{"compound": "TeSe2", "space_group": "R-3m", "system": "(0001) surface, ending in Se over Te, from the bulk band edges", "method": "HSE06 hybrid DFT", "electron affinity [eV]": 5.11}